DFT results

r2SCAN+rVV10 predicts that the reaction FC6H4NH2 → C6H5FN* + H* (by N-H scission) on Ru (0001), bare (1.01 nm² cell) has a qB(reacting Ru, TS) from Bader charge analysis of 0.11 e, a qB(reacting N, TS) from Bader charge analysis of -1.11 e and a qB(reacting H, TS) from Bader charge analysis of 0.10 e.